Calculated properties

formula	space group	case	method	remark	result
Zr2Mo3Ni	R-3m, #166	-	EAM (force field)	doubtful: it relaxed to a cell whose proportions differ from the given one's by over 8%	Voigt–Reuss–Hill shear modulus 74.22 GPa; E_Hill 197.1 GPa; elastic constant C11 278.1 GPa; elastic constant C12 132.2 GPa; elastic constant C13 146.5 GPa; elastic constant C33 311.9 GPa
TaWIrPt5	Amm2, #38	lattice fixed to that of TaWIrCo5	PET-OMat-S (machine-learned potential)	-	Voigt–Reuss–Hill shear modulus 246.2 GPa; E_Hill 670.2 GPa; Poisson's ratio (Voigt–Reuss–Hill average) 0.361; isotropic aggregate V_P 6.633 km/s; transverse elastic wave velocity in the polycrystal 3.095 km/s; Debye temperature Θ_D from the average sound velocity 448.6 K
HgAl8	I4/mmm, #139	-	PET-MAD-S 1.6 (machine-learned potential)	-	Voigt–Reuss–Hill shear modulus 24.59 GPa; E_Hill 66.98 GPa; elastic constant C11 109.3 GPa; elastic constant C12 65.86 GPa; elastic constant C13 64.88 GPa; elastic constant C33 117.3 GPa
LuScC3N6	Cm	-	PET-OMat-S (machine-learned potential)	-	Voigt–Reuss–Hill shear modulus 51.15 GPa; E_Hill 132.9 GPa; Poisson's ratio (Voigt–Reuss–Hill average) 0.299; isotropic aggregate V_P 6.373 km/s; transverse elastic wave velocity in the polycrystal 3.413 km/s; Debye temperature Θ_D from the average sound velocity 500.1 K
ZnPbHg6S8	Pm, #6	-	PET-OMAD-S (machine-learned potential)	-	Voigt–Reuss–Hill shear modulus 10.28 GPa; E_Hill 29.03 GPa; Poisson's ratio (Voigt–Reuss–Hill average) 0.412; isotropic aggregate V_P 3.118 km/s; transverse elastic wave velocity in the polycrystal 1.204 km/s; Debye temperature Θ_D from the average sound velocity 138.3 K
C10H10AuN2Te8	P-1, #2	-	rVV10	-	Voigt–Reuss–Hill shear modulus 5.48 GPa; E_Hill 14.43 GPa; Poisson's ratio (Voigt–Reuss–Hill average) 0.317
Sc4CuZnGa2	R-3m, #166	-	PET-OMat-S (machine-learned potential)	-	Voigt–Reuss–Hill shear modulus 40.18 GPa; E_Hill 103.5 GPa; elastic constant C11 155.3 GPa; elastic constant C12 53.20 GPa; elastic constant C13 35.24 GPa; elastic constant C33 173.6 GPa
ScIn2Se4	Imma, #74	-	SevenNet-l3i5 (machine-learned potential)	-	Voigt–Reuss–Hill shear modulus 13.06 GPa; E_Hill 35.64 GPa; Poisson's ratio (Voigt–Reuss–Hill average) 0.364; isotropic aggregate V_P 3.493 km/s; transverse elastic wave velocity in the polycrystal 1.613 km/s; Debye temperature Θ_D from the average sound velocity 178.4 K